Calculated properties

Bi1 N2 Sc1 (R-3m, #166) by derived from perturbation theory for the dielectric response (r2SCAN) => largest principal refractive index 3.51, largest principal Born charge of Sc 4.17 e
K4HfTe3Cl2 (Cmcm) by derived from perturbation theory for the dielectric response (r2SCAN) => largest principal refractive index 3.09, largest principal Born charge of Hf 10.91 e
HfS2 (Fd-3m) by derived from perturbation theory for the dielectric response (r2SCAN) => largest principal refractive index 2.77, largest principal Born charge of Hf 8.86 e
K1 Pb2 Sb1 Te4 (C2/m, #12) by derived from perturbation theory for the dielectric response (r2SCAN) => largest principal refractive index 4.58, mean Born charge of Sb 7.23 e
LiBiSe2 (R-3m) by derived from perturbation theory for the dielectric response (r2SCAN) => largest principal refractive index 3.46, mean Born charge of Bi 4.84 e
Pb1 Te3 Tl4 (I4/mcm, #140) by derived from perturbation theory for the dielectric response (r2SCAN) => largest principal refractive index 4.40, mean Born charge of Tl 2.43 e
TlNbI6 (R-3) by derived from perturbation theory for the dielectric response (r2SCAN) => largest principal refractive index 3.32, largest principal Born charge of Nb 10.20 e
ZrCl4 (I41/amd) by derived from perturbation theory for the dielectric response (r2SCAN) => largest principal refractive index 2.20, largest principal Born charge of Zr 5.90 e
Ba2 Pt1 Te1 (R-3m, #166) by derived from perturbation theory for the dielectric response (r2SCAN) => largest principal refractive index 2.82, mean Born charge of Pt -2.25 e
monoclinic zirconium(IV) oxide by derived from perturbation theory for the dielectric response (r2SCAN) => largest principal refractive index 2.24, largest principal Born charge of Zr 5.79 e
TlPb2BiTe4 (Cmmm) by derived from perturbation theory for the dielectric response (r2SCAN) => largest principal refractive index 4.95, mean Born charge of Tl 3.01 e
P1 Pd1 S4 Tl1 (I4/mcm, #140) by derived from perturbation theory for the dielectric response (r2SCAN) => largest principal refractive index 2.70, mean Born charge of Pd 0.17 e
Ba2 Na1 Po4 Tl1 (I-42m, #121) by derived from perturbation theory for the dielectric response (r2SCAN) => largest principal refractive index 3.29, mean Born charge of Tl 3.04 e
CaPbCu2Te3 (Pnma) by derived from perturbation theory for the dielectric response (r2SCAN) => largest principal refractive index 3.69, mean Born charge of Pb 4.72 e
MgTlAs (F-43m) by derived from perturbation theory for the dielectric response (r2SCAN) => largest principal refractive index 6.67, mean Born charge of Tl 3.75 e
S28 Ti9 Zr5 (C2/m, #12) by derived from perturbation theory for the dielectric response (r2SCAN) => largest principal refractive index 3.87, largest principal Born charge of Zr 8.37 e